Calculated properties

Within AM05, ZnRh₂Pt (I4/mmm) is found to have an average electron speed at the Fermi level of 1.957 10⁵ m/s.
Ba₃Ca₃Bi₂SbH₃ (R32) (pressurized to 4 GPa) was studied in DFT-HSE06, where its V/N equals 26.3 Å³/atom.
Sr₂IrCd (Cm) was studied in DFT-HSE06, where its bulk modulus B equals 23 GPa.
BaAuAgSnGe (C2) was studied in HISS+SOC, where its DOS within ~0.4 eV of EF equals 0.315 states/eV per atom.
SrLaAu₂Ga₂ (P3̄m1) was studied in DFT-PBEsol, where its DOS within ~0.2 eV of EF equals 0.823 states/eV per atom.
Within optB86b-vdW, VS2 (R-3m) (on the lattice of NbS2) is found to have a DOS within ~0.2 eV of EF of 0.516 states/eV per atom, an average electron speed at the Fermi level of 1.866 10⁵ m/s, a spin polarization ratio near the Fermi energy of 27.08 % and a largest atomic spin magnetic moment of 0.906 μ_B.
ordered Mg₀.₂Cd₀.₂Hg₀.₆O (P1) was studied in DFT-HSE06, where its computed E_gap equals 1.76 eV.
TiSi₂C₃ (P6₃mc) was studied in SOGGA11, where its mh* (harmonic average over directions) equals 0.754 m_e, its Hill-averaged shear modulus GH equals 53.44 GPa, its Young's modulus (Voigt–Reuss–Hill average) equals 147.3 GPa, its C11 equals 396.1 GPa and its C12 equals 119.2 GPa.